Computed values

compound  symmetry  method  result
triclinic C17H15BrN2O3  #2  r2SCAN+rVV10  m*_DOS (electrons) 8.2 m_e; effective density of states in the conduction band at room temperature 5.9e+20 per cm³; energy offset of the second conduction band from the first 0.04 eV; effective hole mass 6.1 m_e; effective hole mass for density of states calculations 8.7 m_e; valence-band effective DOS at room temperature 6.4e+20 per cm³
Na5US5  C2/m  r2SCAN meta-GGA  m*_DOS (electrons) 8.9 m_e; effective density of states in the conduction band at room temperature 6.7e+20 per cm³; ΔE to next CB (same spin) 0.05 eV; effective hole mass for density of states calculations 27 m_e; valence-band effective DOS at room temperature 3.5e+21 per cm³; energy offset ΔE to the next same-spin valence band 0.37 eV
orthorhombic Ba4BiAsO  #63  r2SCAN+rVV10  m*_DOS (electrons) 0.31 m_e; effective density of states in the conduction band at room temperature 4.3e+18 per cm³; energy offset of the second conduction band from the first 0.41 eV; effective hole mass 0.43 m_e; effective hole mass for density of states calculations 1.2 m_e; valence-band effective DOS at room temperature 3.2e+19 per cm³
monoclinic bismuth aluminum sulfide BiAlS3  #14  r2SCAN+rVV10  m*_DOS (electrons) 2.6 m_e; effective density of states in the conduction band at room temperature 1.1e+20 per cm³; energy offset of the second conduction band from the first 0.00 eV; effective hole mass 1.1 m_e; effective hole mass for density of states calculations 1.2 m_e; valence-band effective DOS at room temperature 3.4e+19 per cm³
HfP2S7  Fddd  r2SCAN+rVV10  m*_DOS (electrons) 3.3 m_e; effective density of states in the conduction band at room temperature 1.5e+20 per cm³; energy offset of the second conduction band from the first 0.00 eV; effective hole mass 2.2 m_e; effective hole mass for density of states calculations 4.5 m_e; valence-band effective DOS at room temperature 2.4e+20 per cm³
monoclinic NaAsSe3  #4  r2SCAN+rVV10  m*_DOS (electrons) 0.41 m_e; effective density of states in the conduction band at room temperature 6.6e+18 per cm³; energy offset of the second conduction band from the first 0.68 eV; effective hole mass 1.6 m_e; effective hole mass for density of states calculations 4.4 m_e; valence-band effective DOS at room temperature 2.3e+20 per cm³
triclinic C8H16Cl5NbO2  #2  r2SCAN+rVV10  m*_DOS (electrons) 16 m_e; effective density of states in the conduction band at room temperature 1.6e+21 per cm³; energy offset of the second conduction band from the first 0.00 eV; effective hole mass 7.0 m_e; effective hole mass for density of states calculations 6.8 m_e; valence-band effective DOS at room temperature 4.4e+20 per cm³
CsCo(SeO4)2  P-1  r2SCAN+U  m*_DOS (electrons) 4.2 m_e; effective density of states in the conduction band at room temperature 2.2e+20 per cm³; ΔE to next CB (same spin) 0.26 eV; separation between the spin-up and spin-down conduction band minima 2.85 eV; effective hole mass 6.8 m_e; effective hole mass for density of states calculations 6.9 m_e
monoclinic thallium bismuth selenide Tl5BiSe4  #12  r2SCAN+rVV10  m*_DOS (electrons) 0.65 m_e; effective density of states in the conduction band at room temperature 1.3e+19 per cm³; energy offset of the second conduction band from the first 0.97 eV; effective hole mass 0.42 m_e; effective hole mass for density of states calculations 0.99 m_e; valence-band effective DOS at room temperature 2.5e+19 per cm³
hexagonal K2BO3  #194  r2SCAN meta-GGA  m*_DOS (electrons) 7.5 m_e; effective density of states in the conduction band at room temperature 5.2e+20 per cm³; ΔE to next CB (same spin) 0.00 eV; effective hole mass 9.4 m_e; effective hole mass for density of states calculations 13 m_e; valence-band effective DOS at room temperature 1.2e+21 per cm³
AgMg5O6  C2/m  r2SCAN meta-GGA  m*_DOS (electrons) 7.9 m_e; effective density of states in the conduction band at room temperature 5.6e+20 per cm³; ΔE to next CB (same spin) 2.98 eV; effective hole mass 7.5 m_e; effective hole mass for density of states calculations 13 m_e; valence-band effective DOS at room temperature 1.2e+21 per cm³
monoclinic lithium dysprosium bismuth sulfide Li3DyBi2S6  #12  r2SCAN meta-GGA  m*_DOS (electrons) 1.0 m_e; effective density of states in the conduction band at room temperature 2.5e+19 per cm³; energy offset of the second conduction band from the first 0.65 eV; effective hole mass 0.48 m_e; effective hole mass for density of states calculations 0.66 m_e; valence-band effective DOS at room temperature 1.4e+19 per cm³
triclinic Li3Ni2(CO3)4  #1  r2SCAN+U  m*_DOS (electrons) 21 m_e; effective density of states in the conduction band at room temperature 2.4e+21 per cm³; ΔE to next CB (same spin) 1.96 eV; effective hole mass 47 m_e; effective hole mass for density of states calculations 15 m_e; valence-band effective DOS at room temperature 1.5e+21 per cm³
rhombohedral rubidium sodium neptunium oxide Rb2NaNp3O12  #166  r2SCAN meta-GGA  m*_DOS (electrons) 23 m_e; effective density of states in the conduction band at room temperature 2.8e+21 per cm³; energy offset of the second conduction band from the first 0.01 eV; effective hole mass 7.5 m_e; effective hole mass for density of states calculations 8.6 m_e; valence-band effective DOS at room temperature 6.3e+20 per cm³
triclinic niobium vanadium oxide NbV2O6  #1  r2SCAN+U  m*_DOS (electrons) 5.6 m_e; effective density of states in the conduction band at room temperature 3.3e+20 per cm³; ΔE to next CB (same spin) 0.14 eV; effective hole mass 23 m_e; effective hole mass for density of states calculations 23 m_e; valence-band effective DOS at room temperature 2.8e+21 per cm³
Ba5Ge2Br2  Cmce  r2SCAN+rVV10  m*_DOS (electrons) 0.22 m_e; effective density of states in the conduction band at room temperature 2.5e+18 per cm³; energy offset of the second conduction band from the first 0.19 eV; effective hole mass 0.64 m_e; effective hole mass for density of states calculations 1.0 m_e; valence-band effective DOS at room temperature 2.7e+19 per cm³
Cs2RbIrO4  I-4m2  r2SCAN meta-GGA  m*_DOS (electrons) 1.8 m_e; effective density of states in the conduction band at room temperature 6.3e+19 per cm³; ΔE to next CB (same spin) 0.43 eV; effective hole mass 21 m_e; effective hole mass for density of states calculations 22 m_e; valence-band effective DOS at room temperature 2.5e+21 per cm³
monoclinic sodium cerium samarium sulfide Na3CeSm2S6  #12  r2SCAN meta-GGA  m*_DOS (electrons) 1.1 m_e; effective density of states in the conduction band at room temperature 2.7e+19 per cm³; ΔE to next CB (same spin) 0.17 eV; separation between the spin-up and spin-down conduction band minima 0.06 eV; effective hole mass for density of states calculations 21 m_e; valence-band effective DOS at room temperature 2.4e+21 per cm³
trigonal potassium thallium nickel chloride KTlNiCl6  #163  r2SCAN+U+rVV10  m*_DOS (electrons) 1.1 m_e; effective density of states in the conduction band at room temperature 3.1e+19 per cm³; ΔE to next CB (same spin) 0.00 eV; separation between the spin-up and spin-down conduction band minima 0.04 eV; effective hole mass 7.9 m_e; effective hole mass for density of states calculations 8.8 m_e
orthorhombic rubidium potassium lithium chloride RbK2LiCl4  #63  r2SCAN+rVV10  m*_DOS (electrons) 0.46 m_e; effective density of states in the conduction band at room temperature 7.9e+18 per cm³; energy offset of the second conduction band from the first 0.60 eV; effective hole mass 6.7 m_e; effective hole mass for density of states calculations 10 m_e; valence-band effective DOS at room temperature 8.1e+20 per cm³
NaAg2AcCl6  R3  r2SCAN+rVV10  m*_DOS (electrons) 0.42 m_e; effective density of states in the conduction band at room temperature 6.8e+18 per cm³; energy offset of the second conduction band from the first 1.72 eV; effective hole mass 1.6 m_e; effective hole mass for density of states calculations 7.6 m_e; valence-band effective DOS at room temperature 5.2e+20 per cm³
monoclinic BaSc2Si3O10  #11  r2SCAN meta-GGA  m*_DOS (electrons) 17 m_e; effective density of states in the conduction band at room temperature 1.8e+21 per cm³; energy offset of the second conduction band from the first 0.00 eV; effective hole mass 6.3 m_e; effective hole mass for density of states calculations 6.7 m_e; valence-band effective DOS at room temperature 4.4e+20 per cm³
FrKAt2  R-3m  r2SCAN+rVV10  m*_DOS (electrons) 0.27 m_e; effective density of states in the conduction band at room temperature 3.6e+18 per cm³; energy offset of the second conduction band from the first 1.91 eV; effective hole mass 2.3 m_e; effective hole mass for density of states calculations 3.0 m_e; valence-band effective DOS at room temperature 1.3e+20 per cm³
LiGdS2  I41/amd  r2SCAN meta-GGA  m*_DOS (electrons) 1.9 m_e; effective density of states in the conduction band at room temperature 6.8e+19 per cm³; ΔE to next CB (same spin) 0.00 eV; effective hole mass 1.1 m_e; effective hole mass for density of states calculations 1.6 m_e; valence-band effective DOS at room temperature 5e+19 per cm³